m-hafnium dioxide, N-for-O substitution, 3-fold Hf-coordinated O site, mean distance 2.08 Å, total magnetic moment 0 μB for q = +5 and 1 μB for q = +4 by HSE06 (remark: it has rearranged away from the named sites; an unsure charge correction) => configuration coordinate displacement ΔQ for the +5/+4 transition 2.82 amu^½ Å, maximum ionic displacement between the +5 and +4 charge states 0.25 Å
the Σ9 (221)[1-10] symmetric tilt grain boundary in bcc Fe by r2SCAN (remark: r2SCAN probably overstates its magnetism) => radius of the largest sphere that contains no nucleus 1.86 Å
InGaZnO4 (P2/m), Cr on Ga's site, Ga and Zn ordered in rows, charge +1, spin 1, about Cs symmetry, nucleus: Cr with 5 O at 1.75 to 2.09 Å, part of the defect and with the most spin by PBEsol on HSE06 geometries => site spin magnetisation (Voronoi-cell integration) 1.821 electrons
B segregated to the Σ3 (111)[1-10] symmetric tilt GB in body-centred cubic W, interstitial solute, areal density 5.75 nm⁻² by r2SCAN => shortest B-W contact 2.20 Å, q_Bader(B solute) -1.07 e, grain boundary expansion relative to the clean boundary, measured along the boundary normal 0.15 Å
monoclinic (P21/c) ZrO2, clamped to the polar phase's (001) plane at 0% biaxial strain, in its own lowest orientation by r2SCAN+rVV10 => lattice parameter β of the monoclinic cell 98.5 degrees, volume per cation site 34.75 Å^3, half the trace of the in-plane stress tensor (tensile positive) -0.8 GPa
N vacancy near the interface of Si3N4 on the polar faces of GaN, 1.4 Å into amorphous Si3N4 from interface 2 (N face, (000-1), of GaN), site bonded to 3 Si by HSE06 (remark: one site in one model; shallow levels aren't counted) => energetically favoured charge state with EF at the top of the GaN valence band 1 e, stable charge state at the CBM of GaN -1 e
Ta single atom + 2 V_S (adjacent, both top layer) in free-standing 1H-WS2 monolayer, transition state for permeation through the layer by r2SCAN+rVV10 (remark: the highest hop lies on one face, not in the crossing) => signed height from the midplane of the layer, positive above -3.22 Å, net Bader charge of Ta 0.95 e, site-projected moment of Ta (Hirshfeld scheme) 2.86 μB, net magnetic moment (spin) 3 μB, closest Ta–S distance 2.34 Å, energy required to deform the sheet 0.27 eV
tantalum(IV) carbide (No. 225), randomly distributed Ta vacancies, mean over directions with stationary atoms, defect-to-lattice-site ratio 2.9:100, or 6% of the tantalum positions by PBEsol + Kubo-Greenwood (remark: not checked against measurements) => residual resistivity ρ0 34.4 μΩ-cm, residual electrical resistivity normalized by defect concentration 12 μΩ cm per % of sites
isolated Bi atom on suspended pristine single-layer h-BN by HSE06+rVV10 on r2SCAN+rVV10 geometries (remark: the same calculation in r2SCAN+rVV10 missed its lab check) => binding energy at the most stable site, relative to the free atom (positive = bound) 0.19 eV, penetration transition-state energy vs. free atom 11.10 eV
the reaction CHNH* → CNH* + H* on Al/Rh-terminated RhAl(110) by harmonic transition-state theory on rev-vdW-DF2 (remark: this method missed its lab check on barriers) => log10(k1/s⁻¹), forward step, T = 200 °C 2.2, log10(k1/s⁻¹), forward step, T = 300 °C 4.3, log10(k1/s⁻¹), forward step, T = 400 °C 5.7, log₁₀(k_−1/s⁻¹), reverse step, per site with θ = 1 for each reacting adsorbate, T = 300 °C 1.3
a shorted capacitor of tetragonal (P4mm) BaTiO3 (001) between RuO2-ended SrRuO3(001) electrodes, 17 cation planes thick, ending in BaO, cubic perovskite SrRuO3 strained to fit the film, abrupt single-domain model, with La in place of all the outermost cations at its top interface, polarized away from the top interface, planes counted from the interface that the polarization points away from by r2SCAN+rVV10 (remark: not checked against measurements) => out-of-plane polar off-centering of cations relative to anions in cation plane 7 0.11 Å, out-of-plane polar off-centering of cations relative to anions in cation plane 8 0.13 Å, out-of-plane polar off-centering of cations relative to anions in cation plane 9 0.11 Å, out-of-plane polar off-centering of cations relative to anions in cation plane 10 0.13 Å, out-of-plane polar off-centering of cations relative to anions in cation plane 11 0.11 Å, out-of-plane polar off-centering of cations relative to anions in cation plane 12 0.13 Å
silicon–hydrogen bond cleavage by the HF2⁻ ion in water for silicon modeled as a SiH(SiH3)2-H cluster, 4 additional explicit H₂O, etchant at 1 mol L⁻¹, associative reaction path by ωB97M-V/SMD//B3LYP-D4 (remark: this method missed its lab check) => gas-phase electronic energy component of the Gibbs free energy of activation at 25 °C -17.2 kJ mol⁻¹, continuum solvation contribution to the Gibbs energy of activation at 25 °C 44.4 kJ mol⁻¹, zero-point correction to the Gibbs free energy barrier at 25 °C 2.0 kJ mol⁻¹, thermal enthalpy component of the free energy barrier at 25 °C 0.9 kJ mol⁻¹, −TΔS contribution to ΔG‡ at 25 °C 49.0 kJ mol⁻¹
ClF adsorbed on bare Cu(111), coverage 1.14 per nm², reacted: split into F (on Cu) and Cl (on Cu), 1 Cl-F bond opened by vdW-DF2 (remark: the same calculation in r2SCAN+rVV10 missed its lab check) => ΔE_ads, reactive, from the gas phase (exothermic < 0) -4.16 eV
Lu2Ni2In (Cmmm), r2SCAN structure, axes c < a < b by r2SCAN with spin–orbit coupling + Boltzmann transport with a constant relaxation time (remark: the same calculation in r2SCAN missed its lab check on Hall coefficients for a constant mean free path; a component's sign depends on the scattering that is assumed; so anisotropic that a polycrystal's value can lie far from the mean) => low-field ordinary Hall constant at 295 K for a field applied along the a direction (positive if hole-like) -3.63 ×10⁻¹⁰ m³/C, initial slope dρ_H/dB of the ordinary Hall resistivity for B ∥ b at 295 K (negative if electron-like) 0.031 ×10⁻¹⁰ m³/C, low-field ordinary RH (295 K, H ∥ c) -1.44 ×10⁻¹⁰ m³/C, directional mean of the ordinary Hall coefficient for ωcτ ≪ 1 at 295 K (RH < 0 for electrons) -1.68 ×10⁻¹⁰ m³/C
chlorine-terminated Si(001) 2×1 surface, band of the Ge-Si stretch of Si bonded to three Cl and Ge (mixed with the skeletal bend at Si bonded to three Cl and Ge; symmetric Si-Cl stretch of Cl bonded to Si; one mode per cell) at the reacting site after the step SiCl2(g) + Cl* → SiCl3* (at a surface Ge atom next to Si), 2.4 nm² per periodic cell by PBEsol (remark: not checked against measurements; the product may have lower forms; rough, from few k-points) => absolute IR intensity A per cell (E ∥ surface, both directions summed) 3.3 km/mol
a-InGaZnO (In:Ga:Zn = 1:2:1), 19 O atoms (those within 4 Å of the defect) at an O vacancy holding two H (charge 0; as two H on metals; the missing O was bonded to 1 In, 2 Ga and 1 Zn; nearest metals Zn at 1.9 Å, Ga at 2.0 Å, In at 2.2 Å, Ga at 3.0 Å and Ga at 3.2 Å) by r2SCAN (remark: not checked against measurements; a learned potential made the glass; includes a lasting rearrangement of the glass) => mean initial-state ΔEB(O 1s) relative to the same atoms with no defect -0.06 eV
bixbyite In2O3 (Ia-3), C on O's site next to Zn on In's site, charge +3, C1 symmetry, local vibrational mode: the 2nd highest of 3 by r2SCAN => mode kinetic energy fraction on the defect C 0.57, normalized kinetic energy distribution (KED) weight in the mode for a neighboring O atom 1.29 Å away from the defect's C 0.32, normalized kinetic energy distribution (KED) weight in the mode for a neighboring O atom 1.28 Å away from the defect's C 0.11, tilt of the defect C atom's oscillation direction away from ⟨100⟩ 22 degrees
dehydrated amorphous SiO2 with strained, exposed Si sites and 1.4 free OH/nm², C atom (bonded to O and 2 C) of intact adsorbed acetone, adsorbed at a surface density of 0.69 × 10¹⁴ per cm² by r2SCAN on r2SCAN+rVV10 geometries (remark: one small patch, and a learned potential made the glass; the surface is metastable, as it has a lower form; at best metastable, as a reacted form is lower; less sure, as electrons probably drifted into a level that the hole pulls down) => atoms-in-molecules (AIM) charge on C with the core vacancy present and its charge counted -0.17 e, ΔN_Bader of the adsorbate (core-hole state minus ground state, overestimates charge transfer) 0.52
HfSiO4 (amorphous), reaction Hf-O + NH3 → Hf-NH2 + H-O of one molecule with one Hf-O bond, single reaction site picked for a low TS: breaking bond 1.93 Å, first shell of attacked Hf 6 O, first shell of leaving O 2 Hf, angle at leaving atom 144° by transition-state theory on r2SCAN+rVV10 (remark: not checked against measurements; a learned potential made the glass; other bonds change too; may be several orders of magnitude too high; the search is unsure in glasses with a metal; the attacked bond doesn't fully break; no tunnelling or back reaction) => log10(r/s⁻¹) for the per-bond rate r at 25 °C and an equilibrium gas pressure of 1 bar 7.7
monoclinic gallia, Re-for-Ga substitution, most stable geometry for each charge state by HSE06 (remark: the supercell may bias an open shell's anisotropy; not checked against measurements) => defect level E(+3/+2) − Ev, hydrostatic strain with ΔV/V₀ = -1.5% 1.083 eV, defect level E(+3/+2) − Ev, hydrostatic strain with ΔV/V₀ = +1.5% 1.145 eV, thermodynamic transition level ε(+3/+2) relative to the valence band maximum under -2% biaxial strain in the (001) plane 1.092 eV, thermodynamic transition level ε(+3/+2) relative to the valence band maximum under +2% biaxial strain in the (001) plane 1.061 eV, CTL (+3/+2) referenced to the valence band edge at -1% strain, uniaxial loading along [100] 1.132 eV, CTL (+3/+2) referenced to the valence band edge at +1% strain, uniaxial loading along [100] 1.091 eV
amorphous In-Ga-Zn oxide (In:Ga:Zn = 4:1:1), Ga atom (bonded to 5 O; 3.41 Å from the defect) at an O vacancy holding one H (charge -1; as H on metal; the missing O was bonded to 2 In and 2 Ga; nearest metals Ga at 1.8 Å, Ga at 2.2 Å, In at 2.3 Å, In at 2.3 Å and Ga at 3.4 Å) by LAK on r2SCAN geometries (remark: such values missed their lab check; a learned potential made the glass; the structure isn't a minimum in HSE06; it may ionize in a larger cell; metals trap two of the electrons, and in HSE06 such forms are almost never as stable as charge +1) => ⁷¹Ga quadrupole coupling constant (C_Q) 14.5 MHz
B-doped layered hexagonal GaN (8.33% of cation sites, layers held flat), epitaxially strained to the (0001) plane of the wurtzite phase at +1% biaxial strain, single Ga44B4N48 SQS by r2SCAN+rVV10 (remark: the same calculation in HSE06 missed its lab check) => theoretical band gap Eg (counting any defect levels) 2.56 eV
amorphous In-Zn oxide (In:Zn = 1:3), Zn atom (neighbours O at 1.92, 1.97, 1.97 and 2.09 Å; nearest metal Zn at 2.89 Å; 2.38 Å from the defect) at interstitial H (charge 0; as H on metal; nearest metals Zn at 1.8 Å, Zn at 1.8 Å, Zn at 2.4 Å, Zn at 3.0 Å and Zn at 3.1 Å) by r2SCAN (remark: a learned potential made the glass; the structure isn't a minimum in HSE06; this form is never the stable one in HSE06) => s-orbital spin population in the atom's PAW sphere -0.003 electrons, np↑ − np↓ within the atomic PAW sphere -0.003 electrons, spin-up minus spin-down d occupation in the atom's PAW sphere 0.003 electrons
wurtzite GaN (P63mc), Li on Ga's site, charge -2, no free-carrier scattering, 1e20 defects/cm³, averaged over directions by PBEsol (partly with r2SCAN force constants) + T-matrix and Boltzmann transport (remark: the same calculation in r2SCAN missed its lab check on dopants that give free carriers; the defect's scattering is probably a little low) => κL at 200 K 188 W/m-K, κL at 400 K 95.6 W/m-K, κL at 600 K 66.1 W/m-K
an isolated pair of neutral Ti and Te atoms, lowest electronic state found, the interaction energy over the bare nuclei's repulsion by scalar-relativistic r2SCAN (remark: not checked against measurements) => screening function at an interatomic distance of 0.25 Å 0.176, screening function at an interatomic distance of 0.3 Å 0.136, screening function at an interatomic distance of 0.35 Å 0.107, screening function at an interatomic distance of 0.4 Å 0.0859, screening function at an interatomic distance of 0.45 Å 0.0702, screening function at an interatomic distance of 0.5 Å 0.0580
gaseous Si(OtBu)4 by PBE0-D3(BJ) => dipole moment μ 0.00 D, energy of the highest occupied molecular orbital -7.63 eV, theoretical E_gap (HOMO-LUMO) 7.39 eV, zero-point vibrational energy 1333.4 kJ mol⁻¹, standard entropy S° at 298 K 717 J/(mol K), harmonic vibrational frequency of the most intense IR band 1093 1/cm
the gas-phase reaction HCl + SiH(NH2)3 → H2 + SiCl(NH2)3, second reactant: a molecular model of a hydride on nitride; surface modeled: silicon nitride by ωB97X-D3(BJ) => ΔSr(T = 298 K, P = 1 bar) -25.1 J/(mol K), zero-point vibrational energy contribution to the heat of reaction -8.5 kJ mol⁻¹
a-InGaZnO (In:Ga:Zn = 2:1:1), O atom (bonded to 3 In at 2.00 to 2.07 Å), pristine structure from quench run 1 by r2SCAN with semicore states (remark: such values missed their lab check; a learned potential made the glass) => ¹⁷O quadrupolar coupling constant C_Q 5.08 MHz
clean Ru(0001), reaction HfCp(OMe)3 → C8H13HfO3* + H* (by C-H scission; HfCp(OMe)3 = (cyclopentadienyl)trimethoxohafnium) at a full inhibitor layer of acetic acid (bound by AcOH → C2H3O2* + ½ H2; 7.6 per nm²), less one molecule per cell,, A = 1.57 nm², P = 10 Pa by transition-state theory on optB88-vdW//r2SCAN+rVV10 (remark: not checked against measurements; with estimated vibrations) => Ea(from adsorbed state, 250 °C) in the Arrhenius rate law 1.58 eV, decadic logarithm of the rate coefficient in s⁻¹ for reaction out of the adsorbed state at 250 °C -6.8, log10 of the back-reaction rate constant in s⁻¹ at 250 °C 11.5, log10 of the reaction probability per surface collision at 250 °C -17.0
sinoite (disilicon dinitride oxide), complex formed by a H interstitial and antisite O on the N sublattice, charge -1, spin 1/2, about C1 symmetry, nucleus: O with 2 Si at 1.66 to 1.76 Å, 1.76 Å from the atom with the most spin by HSE06 (remark: this charge is never the stable one) => Np↑ − Np↓ in the atom's PAW sphere 0.150 electrons
SiH3Br adsorbed on Si-terminated Mo3Si(110) by r2SCAN+rVV10//rev-vdW-DF2 (remark: the same calculation in rev-vdW-DF2 missed its lab check on binding energies; some starts fell apart, so it may be short-lived) => harmonic free energy of adsorption at 10 Pa and 200 °C -0.49 eV, harmonic free energy of adsorption at 10 Pa and 300 °C -0.23 eV, harmonic free energy of adsorption at 10 Pa and 400 °C 0.03 eV
amorphous In-Ga-Zn oxide (In:Ga:Zn = 4:2:3), Zn atom (bonded to 3 O and 1 H; to 4 O without the defect; 1.94 Å from the defect) at an O vacancy holding two H (charge +2; as one H on metal and a hydroxyl; the missing O was bonded to 1 In, 1 Ga and 2 Zn; nearest metals Ga at 1.8 Å, Zn at 2.1 Å, In at 2.5 Å, Zn at 2.9 Å and Zn at 3.5 Å) by r2SCAN (remark: not checked against measurements; a learned potential made the glass; without the cell's charged background, about 0.2 eV higher per unit of positive charge; with the core hole its sign may differ) => initial-state ΔBE(Zn 1s) vs. the Zn mean in the defect-free film 1.15 eV, initial-state contribution to the Zn 1s binding energy shift, referenced to the same atom with no defect present 0.63 eV